a free-standing (111) film of 6 cation layers cut from polar orthorhombic (Pca21) HfO2, polar axis c, with 1 × (OH⁻ added on the positive face and H⁺ added on the negative face), doped with 1 Ti for Hf per 45 Å² cell, dopants in the outermost cation layer at the polarization's negative face by LDA on r2SCAN+rVV10 geometries (remark: the same calculation in r2SCAN+rVV10 missed its lab check) → Ti segregation energy relative to the film centre (negative if favourable) -0.236 eV per Ti
a free-standing (001) film of 6 cation layers cut from monoclinic (P21/c) ZrO2, 2×1 cell, bare, doped with 1 Ti for Zr per 54 Å² cell, dopants in the outermost cation layer by PBEsol on r2SCAN+rVV10 geometries (remark: the same calculation in r2SCAN+rVV10 missed its lab check) → Ti segregation energy relative to the film centre (negative if favourable) -0.839 eV per Ti